First-principles data

At the rMS-RPBEl level, Ti2Ni3Rh3 (R-3m) shows a N(E) within ~0.2 eV of E_F of 0.782 states/eV per atom.
At the r2SCAN+rVV10 level, LaAu4In3 (P4/mmm) shows a N(E) within ~0.2 eV of E_F of 0.463 states/eV per atom.
According to BLYP, Sr2TiNbO6 (C2/m) has a N(E) within ~0.2 eV of E_F of 0.234 states/eV per atom.
At the vdW-DF3-opt2 level, Sn2Ge3C (Cm) shows a N(E) within ~0.2 eV of E_F of 0.067 states/eV per atom.
According to PBEsol, MgCdHg2Se4 (P4mm) has a N(E) within ~0.2 eV of E_F of 0.398 states/eV per atom.
According to r2SCAN, NiAu2CuIn2 (P3m1) has a N(E) within ~0.2 eV of E_F of 0.294 states/eV per atom.
According to BEEF-vdW, ordered Sc2S0.5Te2.5 (C2/m) has a N(E) within ~0.2 eV of E_F of 0.277 states/eV per atom.
According to PBEsol, LaFeO3 (lanthanum orthoferrite) (Imma) ((001)-plane biaxial strain: -0.8%) has a N(E) within ~0.2 eV of E_F of 0.541 states/eV per atom, a spin polarisation of the electronic states near the Fermi level of -64.72 % and a maximum local spin moment of 2.410 μ_B. Measurements on unstrained LaFeO3 (Pnma) find an ordered moment of 4.6 μB (for Fe).
At the MS-PBEl level, Cd2Hg3S2Te3 (Imm2) shows a N(E) within ~0.2 eV of E_F of 0.392 states/eV per atom.
According to r2SCAN, InBi (indium bismuthide) (P4/nmm) (+2% strain applied along the [110] axis) (remark: doubtful: the k-mesh, or the interpolation on it, may be too coarse) has a N(E) within ~0.2 eV of E_F of 0.232 states/eV per atom and an avg. Fermi velocity v_F of 6.121 10⁵ m/s.
At the r2SCAN level, SnCdTeSe (P4/mmm) (pressurized to 1 GPa) shows a N(E) within ~0.2 eV of E_F of 0.156 states/eV per atom and an avg. Fermi velocity v_F of 7.898 10⁵ m/s.
According to HSE06, MgHg2SeTe2 (Immm) (at the lattice parameters of MgCd2SeTe2) has a N(E) within ~0.2 eV of E_F of 0.285 states/eV per atom.
At the r2SCAN+rVV10 level, Sc2TiZnN (P4/mmm) shows a N(E) within ~0.2 eV of E_F of 0.443 states/eV per atom.
At the PBEsol level, Fe5CoRh2 (I4/mmm) ((001)-plane biaxial strain: -1.5%) shows a N(E) within ~0.2 eV of E_F of 0.708 states/eV per atom, a spin polarisation of the electronic states near the Fermi level of -50.43 %, a maximum local spin moment of 2.866 μ_B, a total energy per atom referenced to zero strain of 5.097 meV per atom and a mean in-plane stress (negative in compression) of -4.127 GPa.
According to rMS-RPBEl, CsCl-type YSb (Pm-3m) has a N(E) within ~0.2 eV of E_F of 0.797 states/eV per atom.
At the r2SCAN level, PdCo4Ag (F-43m) shows a N(E) within ~0.2 eV of E_F of 0.904 states/eV per atom, a spin polarisation of the electronic states near the Fermi level of -69.85 % and a maximum local spin moment of 2.006 μ_B.
At the revTPSS level, Ca3Ag2Sn (P4/mmm) shows a N(E) within ~0.2 eV of E_F of 0.530 states/eV per atom.
At the TM level, HfFe2 (Fd-3m) (spins up-up-down-down) shows a N(E) within ~0.2 eV of E_F of 1.185 states/eV per atom, a maximum local spin moment of 1.189 μ_B and an energy difference E − E(ferromagnetic start) of 181.0 meV per Fe atom.
According to HSE06, Ti4NiRh (P4/mmm) ((001)-plane biaxial strain: -3%) (remark: doubtful: the average over energy may be far from the value at the Fermi level itself, and can even change the other way) has a N(E) within ~0.2 eV of E_F of 0.452 states/eV per atom.
At the r2SCAN level, PtMo2Se2Te4 (P-6m2) (+1% biaxial strain in the (0001) plane) shows a N(E) within ~0.2 eV of E_F of 0.351 states/eV per atom.
At the r2SCAN level, Ag2CuRu2 (I4/mmm) shows a N(E) within ~0.2 eV of E_F of 0.700 states/eV per atom.
At the PBEsol level, Ag5In2 (P-1) shows a N(E) within ~0.2 eV of E_F of 0.275 states/eV per atom.
At the HSE06 level, Hf2TlC MAX phase (+1.5% strain applied along the [0001] axis) shows a N(E) within ~0.2 eV of E_F of 0.167 states/eV per atom.
According to PBEsol, Cd3Sn2Se2Te3 (C2/m) (+1.5% biaxial strain in the (001) plane, other dimensions held) has a N(E) within ~0.2 eV of E_F of 0.147 states/eV per atom, a total energy per atom referenced to zero strain of 3.919 meV per atom and a mean in-plane stress (negative in compression) of 1.566 GPa.